| Compound | System | Theory | Remark | Work function of the uncoated surface [eV] |
|---|---|---|---|---|
| bare Al(111) | ordered monolayer of the carboxylic acid C5H10O2 (R-COOH → RCOO* + ½ H2, R = butyl), 4.84 molecules per nm², 1 per cell | rev-vdW-DF2 | not checked against measurements | 4.30 |
| bare Ir(111) | ordered monolayer of the phosphonic acid C6H6F9O3P (R-PO(OH)2 → RPO3H* + ½ H2, R = 1H,1H,2H,2H-perfluorohexyl), 2.24 molecules per nm², 1 per cell | r²SCAN+rVV10 on rev-vdW-DF2 geometries | not checked against measurements | 5.64 |
| uncoated θ-TaN(0001) whose outermost layer is Ta | ordered monolayer of the thiol C18H38S (R-SH → RS* + ½ H2, R = octadecyl), 4.48 molecules per square nanometre, with 1 in the computational cell | r²SCAN+rVV10 on rev-vdW-DF2 geometries | not checked against measurements | 5.25 |
| bare WC(0001), ending in W | ordered monolayer of the carboxylic acid C19H38O2 (R-COOH → RCOO* + ½ H2, R = octadecyl), 5.47 molecules per nm², 2 per cell | r²SCAN+rVV10 on rev-vdW-DF2 geometries | not checked against measurements | 5.15 |
| bare (110)-oriented NiAl surface | ordered monolayer of the carboxylic acid C19H38O2 (R-COOH → RCOO* + ½ H2, R = octadecyl), 4.33 molecules per square nanometre, with 1 in the computational cell | optB88-vdW on rev-vdW-DF2 geometries | not checked against measurements; noisy by about 0.05 eV | 4.89 |
| bare Nb(110) substrate | ordered monolayer of the phosphonic acid C12H27O3P (R-PO(OH)2 → RPO3H* + ½ H2, R = dodecyl), 4.34 molecules per square nanometre, with 1 in the computational cell | optB88-vdW on rev-vdW-DF2 geometries | not checked against measurements; noisy by about 0.05 eV | 4.71 |
| bare (110)-oriented RuO₂ surface | ordered monolayer of the sulfonic acid C6H6O3S (R-SO3H → RSO3* + H*, R = phenyl, H* on a surface anion), 3.4 molecules per square nanometre, with 2 in the computational cell | r²SCAN+rVV10 on rev-vdW-DF2 geometries | not checked against measurements; r2SCAN+rVV10's magnetism here may be an artefact | 5.61 |
| bare Ti(0001) | ordered monolayer of the amine C12H27N (R-NH2 → RNH2*, R = dodecyl), 5.39 molecules per nm², 2 per cell | BEEF-vdW on rev-vdW-DF2 geometries | not checked against measurements; r2SCAN+rVV10's magnetism here may be an artefact | 4.53 |
| bare Ni(111) substrate | ordered monolayer of the carboxylic acid C12H24O2 (R-COOH → RCOO* + ½ H2, R = undecyl), 3.85 molecules per square nanometre, with 1 in the computational cell | optB88-vdW on rev-vdW-DF2 geometries | not checked against measurements; noisy by about 0.05 eV | 5.39 |
| bare Cu(110) | ordered monolayer of the phosphonic acid C8H19O3P (R-PO(OH)2 → RPO3H* + ½ H2, R = octyl), 3.19 molecules per nm², 2 per cell | BEEF-vdW on rev-vdW-DF2 geometries | not checked against measurements | 4.65 |
| bare Mo(110) | ordered monolayer of the phosphonic acid C11H26NO3P (R-PO(OH)2 → RPO3H* + ½ H2, R = 11-aminoundecyl), 4.09 molecules per nm², 2 per cell | optB88-vdW on rev-vdW-DF2 geometries | not checked against measurements; noisy by about 0.05 eV | 4.85 |
| bare Ag(111) | ordered monolayer of the sulfonic acid C10H5F17O3S (R-SO3H → RSO3* + ½ H2, R = 1H,1H,2H,2H-perfluorodecyl), 3.47 molecules per nm², 1 per cell | optB88-vdW on rev-vdW-DF2 geometries | not checked against measurements; noisy by about 0.05 eV | 4.82 |